tetragonal ordered Hf<sub>0.75</sub>Ti<sub>0.25</sub>O<sub>2</sub> in P-4m2
functional: r2SCAN meta-GGA
remark: doubtful
reciprocal of the direction-averaged inverse hole effective mass: 1.232 m₀